DFT results

Ba₂PN₃ in #2 was studied in PBEsol, where its electron effective mass equals 0.65 electron masses. Within r²SCAN+rVV10, CdHg3Ge2Te8 in C2 is found to have an electron effective mass of 0.11 electron masses. Within LDA, HgAuS in #12 is found to have an electron effective mass of 0.23 electron masses. A sheet of In2TeSe in Cm (2 layers) was studied in HISS, where its electron effective mass equals 0.35 electron masses. Within PBEsol+D3(BJ), HgZnGe₂P₃As in #1 is found to have an electron effective mass of 0.04 electron masses. Fr₂GeAs₂ in #72 was studied in r2SCAN, where its electron effective mass equals 0.17 electron masses. HgZn2S3 in P3m1 was studied in PBEsol, where its electron effective mass equals 0.10 electron masses. Within r2SCAN, YAlNb2O8 in C2 (remark: doubtful: two programs disagree under PBEsol) is found to have an electron effective mass of 2.85 electron masses. Within HISS, SnHg₂SiAs₄ in #82 (remark: doubtful: the gap is so narrow that the bands may be inverted) is found to have an electron effective mass of 0.02 electron masses. In₂Sc₄LuY₃N₁₀ in #5 was studied in r2SCAN (remark: doubtful), where its electron effective mass equals 0.42 electron masses. Cs₂Te₃ in #71 was studied in PBEsol, where its electron effective mass equals 0.24 electron masses. Within HSE06, AgLi₂AsSeS₃ in #8 (remark: doubtful) is found to have an electron effective mass of 0.58 electron masses. A sheet of GeP in P-3m1 (1 layer) was studied in rev-vdW-DF2, where its electron effective mass equals 0.34 electron masses. Within PBEsol, Mg7HgS2Te6 in Pm is found to have an electron effective mass of 0.15 electron masses. Na2Li2SrP2 in R-3m was studied in rev-vdW-DF2, where its electron effective mass equals 0.39 electron masses. Within r2SCAN, Mg₄Ra₄SbP₃H₄ in #156 is found to have an electron effective mass of 0.42 electron masses. Within r2SCAN, ScLu₃H₄O₄Se₄ in #8 is found to have an electron effective mass of 1.54 electron masses. AlSc₂LaO₆ in #146 was studied in PBEsol (remark: doubtful), where its electron effective mass equals 3.71 electron masses. Within TASK, Pb₃Mg₂S₃Se₂ in #160 is found to have an electron effective mass of 0.34 electron masses. PbAtI in #8 was studied in rVV10, where its electron effective mass equals 0.24 electron masses. Within r2SCAN, MgCd3STe3 in R3m is found to have an electron effective mass of 0.15 electron masses. CdSrRaSb₂ in #36 was studied in LAK, where its electron effective mass equals 0.29 electron masses. MgB₂S₄ in #87 was studied in r²SCAN+D3(BJ)-ATM, where its electron effective mass equals 0.58 electron masses. Within PBEsol, FrNaH2 in P4/nmm is found to have an electron effective mass of 0.41 electron masses.